First-principles data

a collision-limit estimate on r2SCAN-D4//PBE0-D3(BJ) gives the gas-phase reaction Co(MeCp)(C4H6) → Co(C4H6) + MeCp (C4H6: butadiene) (remark: not checked against measurements; a ground state's spin is unsure) a log10 of the upper limit to the high-pressure-limit rate constant (s⁻¹) at 200 °C of -23.4, a log10 of the upper limit to the high-pressure-limit rate constant (s⁻¹) at 300 °C of -15.6 and a log10 of the upper limit to the high-pressure-limit rate constant (s⁻¹) at 400 °C of -10.1. a collision-limit estimate on CCSD(T)//PBE0-D3(BJ) gives the gas-phase reaction SiHF3 → SiHF2 + F (remark: not checked against measurements) a log10 of the upper limit to the high-pressure-limit rate constant (s⁻¹) at 200 °C of -57.6, a log10 of the upper limit to the high-pressure-limit rate constant (s⁻¹) at 300 °C of -44.4 and a log10 of the upper limit to the high-pressure-limit rate constant (s⁻¹) at 400 °C of -35.2. a collision-limit estimate on ωB97M-V//PBE0-D3(BJ) gives the gas-phase reaction BMe2(Me-amd) → BMe2 + Me-amd (Me-amd: N,N'-dimethylacetamidinato) (remark: not checked against measurements) a log10 of the upper limit to the high-pressure-limit rate constant (s⁻¹) at 200 °C of -35.0, a log10 of the upper limit to the high-pressure-limit rate constant (s⁻¹) at 300 °C of -25.4 and a log10 of the upper limit to the high-pressure-limit rate constant (s⁻¹) at 400 °C of -18.6. a collision-limit estimate on ωB97M(2)//PBE0-D3(BJ) predicts that the gas-phase reaction InMe2(NMe2) → InMe(NMe2) + Me (remark: not checked against measurements) has a log10 of the upper limit to the high-pressure-limit rate constant (s⁻¹) at 200 °C of -11.7, a log10 of the upper limit to the high-pressure-limit rate constant (s⁻¹) at 300 °C of -6.4 and a log10 of the upper limit to the high-pressure-limit rate constant (s⁻¹) at 400 °C of -2.7. a collision-limit estimate on CCSD(T)//PBE0-D3(BJ) predicts that the gas-phase reaction InH2(NHtBu) → InH2 + NHtBu (remark: not checked against measurements) has a log10 of the upper limit to the high-pressure-limit rate constant (s⁻¹) at 200 °C of -14.7, a log10 of the upper limit to the high-pressure-limit rate constant (s⁻¹) at 300 °C of -8.9 and a log10 of the upper limit to the high-pressure-limit rate constant (s⁻¹) at 400 °C of -4.8. a collision-limit estimate on r2SCAN-D4//PBE0-D3(BJ) gives the gas-phase reaction GeHBr3 → GeBr3 + H (remark: not checked against measurements) a log10 of the upper limit to the high-pressure-limit rate constant (s⁻¹) at 200 °C of -15.8, a log10 of the upper limit to the high-pressure-limit rate constant (s⁻¹) at 300 °C of -10.1 and a log10 of the upper limit to the high-pressure-limit rate constant (s⁻¹) at 400 °C of -6.1. a collision-limit estimate on ωB97M-V//PBE0-D3(BJ) predicts that the gas-phase reaction TeCl(SMe) → TeCl + SMe (remark: not checked against measurements; spin-orbit coupling is treated only roughly) has a log10 of the upper limit to the high-pressure-limit rate constant (s⁻¹) at 200 °C of -5.9, a log10 of the upper limit to the high-pressure-limit rate constant (s⁻¹) at 300 °C of -1.8 and a log10 of the upper limit to the high-pressure-limit rate constant (s⁻¹) at 400 °C of 1.0. a collision-limit estimate on CCSD(T)//PBE0-D3(BJ) gives the gas-phase reaction Zn(NCO)2 → Zn(NCO) + NCO (remark: not checked against measurements) a log10 of the upper limit to the high-pressure-limit rate constant (s⁻¹) at 200 °C of -30.0, a log10 of the upper limit to the high-pressure-limit rate constant (s⁻¹) at 300 °C of -21.5 and a log10 of the upper limit to the high-pressure-limit rate constant (s⁻¹) at 400 °C of -15.6. a collision-limit estimate on r2SCAN-D4//PBE0-D3(BJ) predicts that the gas-phase reaction Te(OEt)2 → Te(OEt) + OEt (remark: not checked against measurements) has a log10 of the upper limit to the high-pressure-limit rate constant (s⁻¹) at 200 °C of -3.4, a log10 of the upper limit to the high-pressure-limit rate constant (s⁻¹) at 300 °C of 0.8 and a log10 of the upper limit to the high-pressure-limit rate constant (s⁻¹) at 400 °C of 3.7. a collision-limit estimate on ωB97M(2)//PBE0-D3(BJ) predicts that the gas-phase reaction GeH3(NH2) → GeH2(NH2) + H (remark: not checked against measurements) has a log10 of the upper limit to the high-pressure-limit rate constant (s⁻¹) at 200 °C of -21.1, a log10 of the upper limit to the high-pressure-limit rate constant (s⁻¹) at 300 °C of -14.5 and a log10 of the upper limit to the high-pressure-limit rate constant (s⁻¹) at 400 °C of -9.9. a collision-limit estimate on ωB97M(2)//PBE0-D3(BJ) predicts that the gas-phase reaction WBr6 → WBr5 + Br (remark: not checked against measurements; spin-orbit coupling is treated only roughly) has a log10 of the upper limit to the high-pressure-limit rate constant (s⁻¹) at 200 °C of 3.2, a log10 of the upper limit to the high-pressure-limit rate constant (s⁻¹) at 300 °C of 5.7 and a log10 of the upper limit to the high-pressure-limit rate constant (s⁻¹) at 400 °C of 7.4. a collision-limit estimate on r2SCAN-D4//PBE0-D3(BJ) gives the gas-phase reaction AgBr → Ag + Br (remark: not checked against measurements) a log10 of the upper limit to the high-pressure-limit rate constant (s⁻¹) at 200 °C of -16.0, a log10 of the upper limit to the high-pressure-limit rate constant (s⁻¹) at 300 °C of -10.7 and a log10 of the upper limit to the high-pressure-limit rate constant (s⁻¹) at 400 °C of -7.0. a collision-limit estimate on ωB97M(2)//PBE0-D3(BJ) gives the gas-phase reaction WCl5(NMe3) → WCl5 + NMe3 (remark: not checked against measurements; spin-orbit coupling is treated only roughly) a log10 of the upper limit to the high-pressure-limit rate constant (s⁻¹) at 200 °C of 6.5, a log10 of the upper limit to the high-pressure-limit rate constant (s⁻¹) at 300 °C of 8.5 and a log10 of the upper limit to the high-pressure-limit rate constant (s⁻¹) at 400 °C of 10.0. a collision-limit estimate on PBE0-D3(BJ) predicts that the gas-phase reaction [Y(OMe)3]2 → 2 Y(OMe)3 (remark: not checked against measurements) has a log10 of the upper limit to the high-pressure-limit rate constant (s⁻¹) at 200 °C of -5.8, a log10 of the upper limit to the high-pressure-limit rate constant (s⁻¹) at 300 °C of -1.0 and a log10 of the upper limit to the high-pressure-limit rate constant (s⁻¹) at 400 °C of 2.3. a collision-limit estimate on r2SCAN-D4//PBE0-D3(BJ) predicts that the gas-phase reaction MgH2 → MgH + H (remark: not checked against measurements) has a log10 of the upper limit to the high-pressure-limit rate constant (s⁻¹) at 200 °C of -14.5, a log10 of the upper limit to the high-pressure-limit rate constant (s⁻¹) at 300 °C of -9.1 and a log10 of the upper limit to the high-pressure-limit rate constant (s⁻¹) at 400 °C of -5.3. a collision-limit estimate on ωB97M(2)//PBE0-D3(BJ) predicts that the gas-phase reaction SiMe3(dmp) → SiMe3 + dmp (dmp: 3-dimethylaminopropyl) (remark: not checked against measurements) has a log10 of the upper limit to the high-pressure-limit rate constant (s⁻¹) at 200 °C of -21.6, a log10 of the upper limit to the high-pressure-limit rate constant (s⁻¹) at 300 °C of -14.3 and a log10 of the upper limit to the high-pressure-limit rate constant (s⁻¹) at 400 °C of -9.1. a collision-limit estimate on r2SCAN-D4//PBE0-D3(BJ) predicts that the gas-phase reaction PbMe2 → PbMe + Me (remark: not checked against measurements; spin-orbit coupling is treated only roughly) has a log10 of the upper limit to the high-pressure-limit rate constant (s⁻¹) at 200 °C of -0.8, a log10 of the upper limit to the high-pressure-limit rate constant (s⁻¹) at 300 °C of 2.3 and a log10 of the upper limit to the high-pressure-limit rate constant (s⁻¹) at 400 °C of 4.5. a collision-limit estimate on CCSD(T)//PBE0-D3(BJ) predicts that the gas-phase reaction RuCpI(CO)2 → RuI(CO)2 + Cp (remark: not checked against measurements) has a log10 of the upper limit to the high-pressure-limit rate constant (s⁻¹) at 200 °C of -22.3, a log10 of the upper limit to the high-pressure-limit rate constant (s⁻¹) at 300 °C of -14.7 and a log10 of the upper limit to the high-pressure-limit rate constant (s⁻¹) at 400 °C of -9.4. a collision-limit estimate on PBE0-D3(BJ) gives the gas-phase reaction SiEtCl3 → SiCl3 + Et (remark: not checked against measurements) a log10 of the upper limit to the high-pressure-limit rate constant (s⁻¹) at 200 °C of -20.1, a log10 of the upper limit to the high-pressure-limit rate constant (s⁻¹) at 300 °C of -13.1 and a log10 of the upper limit to the high-pressure-limit rate constant (s⁻¹) at 400 °C of -8.3. a collision-limit estimate on CCSD(T)//PBE0-D3(BJ) gives the gas-phase reaction BCl2(iPr-amd) → BCl2 + iPr-amd (iPr-amd: N,N'-diisopropylacetamidinato) (remark: not checked against measurements) a log10 of the upper limit to the high-pressure-limit rate constant (s⁻¹) at 200 °C of -37.2, a log10 of the upper limit to the high-pressure-limit rate constant (s⁻¹) at 300 °C of -27.1 and a log10 of the upper limit to the high-pressure-limit rate constant (s⁻¹) at 400 °C of -20.0. a collision-limit estimate on ωB97M(2)//PBE0-D3(BJ) gives the gas-phase reaction Rh(EtCp)(cod) → Rh(cod) + EtCp (cod: 1,5-cyclooctadiene) (remark: not checked against measurements; far from the other functionals) a log10 of the upper limit to the high-pressure-limit rate constant (s⁻¹) at 200 °C of -26.7, a log10 of the upper limit to the high-pressure-limit rate constant (s⁻¹) at 300 °C of -18.3 and a log10 of the upper limit to the high-pressure-limit rate constant (s⁻¹) at 400 °C of -12.4. a collision-limit estimate on ωB97M-V//PBE0-D3(BJ) predicts that the gas-phase reaction SeCl(NCO) → SeCl + NCO (remark: not checked against measurements) has a log10 of the upper limit to the high-pressure-limit rate constant (s⁻¹) at 200 °C of -9.4, a log10 of the upper limit to the high-pressure-limit rate constant (s⁻¹) at 300 °C of -4.8 and a log10 of the upper limit to the high-pressure-limit rate constant (s⁻¹) at 400 °C of -1.6. a collision-limit estimate on ωB97M-V//PBE0-D3(BJ) gives the gas-phase reaction MoCl5(SMe) → MoCl5 + SMe (remark: not checked against measurements; unsure, as CCSD(T) disagrees; spin-contaminated; the program warned about an electronic state; at the collision or kT/h limit) a log10 of the upper limit to the high-pressure-limit rate constant (s⁻¹) at 300 °C of 13.1 and a log10 of the upper limit to the high-pressure-limit rate constant (s⁻¹) at 400 °C of 13.1. a collision-limit estimate on ωB97M(2)//PBE0-D3(BJ) gives the gas-phase reaction Mg(triaz)2 → Mg(triaz) + triaz (triaz: 1,3-diisopropyltriazenido) (remark: not checked against measurements) a log10 of the upper limit to the high-pressure-limit rate constant (s⁻¹) at 200 °C of -25.8, a log10 of the upper limit to the high-pressure-limit rate constant (s⁻¹) at 300 °C of -17.5 and a log10 of the upper limit to the high-pressure-limit rate constant (s⁻¹) at 400 °C of -11.8.